Task: estimate the DFT-r2SCAN result for Na4LiIO6 [No. 12].
Answer: net spin moment 0.00 Bohr magnetons per atom

Task: estimate the DFT-r2SCAN result for IrGa2 [Cmcm].
Answer: net spin moment 0.00 Bohr magnetons per atom